Computed values

Task: estimate the r²SCAN+rVV10 with HSE06 band edges result for cubic NdCd (100) on top of hexagonal GaN (11-20) (remark: this method failed a lab check: a barrier's change between two metals on one substrate; 4f levels left out).
Answer: electron barrier 1.41 eV and hole barrier 1.79 eV

Task: estimate the r²SCAN+rVV10 with HSE06 band edges result for Sb2Te3 monolayer contacted by TaS2 (remark: this method failed a lab check: a barrier's change between two contacts, against spectra).
Answer: electron barrier 0.582 eV and hole barrier 0.152 eV

Q: What does r²SCAN with HSE06 band edges give for Si (111) covered by Y5Si3?
A: The electron barrier is 0.328 eV and the hole barrier is 0.791 eV.

Q: What does r²SCAN+rVV10 with HSE06 band edges give for tetragonal La2BiO2 (101) on top of cubic ZnS (100), fit 2 (remark: this method failed a lab check: a barrier's change between two metals on one substrate)?
A: The electron barrier is 0.992 eV and the hole barrier is 2.41 eV.